We ran r²SCAN+rVV10 on the band of the bend of SiH bonded to Ge and two Si (2 modes per cell) at the reacting site before the step SiH2Cl2(g) → SiH2Cl* + Cl* (at two bonded surface atoms (bare Ge and bare Ge)) on H-terminated Si(110) (apart from the reaction site) (simulation cell of 1.3 nm²) (remark: not checked against measurements; this method's intensities are noisy on Si and Ge, and weak ones by twofold or more) and found that its infrared intensity (per cell, field normal to the surface) is 1.8 km/mol.